Simulation summary

crystal; system; theory; remark; defect-induced initial-state ΔE_B(Zr 3d) for one atom at a distance of 2.5 Å from the defect center [eV]; defect-induced initial-state ΔE_B(O 1s) for one atom at a distance of 2.6 Å from the defect center [eV]; defect-induced initial-state ΔE_B(Zr 3d) for one atom at a distance of 3.0 Å from the defect center [eV]; defect-induced initial-state ΔE_B(O 1s) for one atom at a distance of 3.0 Å from the defect center [eV]; defect-induced chemical shift of the oxygen 1s binding energy (initial state, one atom, lower-valued of 2 environments at 3.1 Å from the defect centre) [eV]; defect-induced initial-state O 1s binding-energy shift for one atom 3.1 Å from the defect center (higher-valued of 2 site types at that distance) [eV]
a-ZrO2-coated a-Al2O3; "O vacancy (charge +2; 1.8 Å into the amorphous ZrO2 from the interface; nearest its centre are O at 2.0 Å, O at 2.2 Å and O at 2.3 Å) in a stack"; PBEsol on HSE06 geometries; "atoms' shifts narrowly missed their lab check; one small model of the interface; includes a wider rearrangement of the stack"; 0.41; 0.58; 0.20; 0.69; 0.22; 0.28